Computed values

- orthorhombic Ba₂GaAsTe₅ in Cmc2₁, No. 36: r²SCAN+rVV10 ΔE_f -1.0 eV atom⁻¹